Simulation summary

Within r²SCAN, Mg$_{5}$RhCu in P4/mmm (cell parameters taken from Mg$_{5}$RhAg) is found to have a bulk modulus of 51 GPa.

Ge$_{5}$Si$_{3}$ in P$\bar{4}$m2 was studied in r²SCAN, where its bulk modulus equals 83 GPa.

Sc$_{4}$PbTe$_{3}$ in Pm$\bar{3}$m was studied in GGA-PBEsol, where its bulk modulus equals 70 GPa.

LiScHf$_{2}$O$_{6}$ in R3 (cell parameters taken from LiScPb$_{2}$O$_{6}$) was studied in GGA-PBEsol, where its bulk modulus equals 104 GPa.

BaRhCoSnSi in Imm2 was studied in SevenNet-0 (machine-learned potential), where its bulk modulus equals 58 GPa.

Mn$_{5}$Pb$_{2}$Al in I4/mmm was studied in HSE (remark: doubtful: it relaxed to a cell whose proportions differ from the given one's by over 8%), where its bulk modulus equals 40 GPa.

Within LDA, Cu$_{2}$Pt in P$\bar{3}$m1 is found to have a bulk modulus of 236 GPa.

Ca3Ag2In in P4/mmm was studied in GGA-PBEsol, where its bulk modulus equals 41 GPa.